When Mo substituting for Si at the coincidence interface of tetragonal MoSi2(110) with Ta-terminated WC-type TaN(0001) (one antisite atom per 0.71 nm², matched at 4:9 surface cells, rotated by 0.1°, TaN strained by 2.8% and 2.5%) is calculated with r²SCAN (remark: not checked against measurements; an idealized interface, with no sites tried inside the TaN), the segregation energy from a substitutional site in bulk MoSi2 (negative if bound) (most stable site) is -2.86 eV.
We ran r²SCAN on S substitution for Mo at the (103)[010] symmetric tilt GB in C11b-type MoSi₂ (solute at the Mo site with the most free volume, 1 atom per 0.99 nm²) (remark: not checked against measurements) and found that its segregation energy from a substitutional site in bulk MoSi2 (negative if bound) is -1.17 eV.
We ran r²SCAN on S substituting for Mo at the tetragonal MoSi₂(110)/N-terminated TiN(111) coincidence interface (areal solute density 1/0.71 nm⁻², commensurate 4:9 surface cells, θ = 0.1°, ε(TiN) = 0.9%, 0.6%) (remark: not checked against measurements; an idealized interface, with no sites tried inside the TiN; the solute relaxes over 1 Å off that site) and found that its segregation energy from a substitutional site in bulk MoSi2 (negative if bound) (most stable site) is -5.22 eV.
When Mo substituting for Si at the coincidence interface of tetragonal MoSi2(110) with β-Si3N4(0001) (0.53 nm² per antisite atom, 3:1 surface unit cells, rotation angle 29.9°, misfit strains of 3.1% and 2.8% taken up by Si₃N₄) is calculated with r²SCAN (remark: not checked against measurements; an idealized interface, with no sites tried inside the Si3N4), the segregation energy from a substitutional site in bulk MoSi2 (negative if bound) (most stable site) is -3.60 eV.
We ran r²SCAN on C substituting for Si at the coincidence interface of tetragonal MoSi2(110) with Si-terminated 3C-SiC(111) (Si replaced by a solute atom 0.5 Å from the interface, coverage one solute per 0.71 nm², 4 and 9 surface cells matched, relative rotation 0.1°, SiC strained -2% and -2.3%) (remark: not checked against measurements; an idealized interface, with no sites tried inside the SiC; it has split into two defects; the solute relaxes over 1 Å off that site) and found that its segregation energy from a substitutional site in bulk MoSi2 (negative if bound) is -2.05 eV.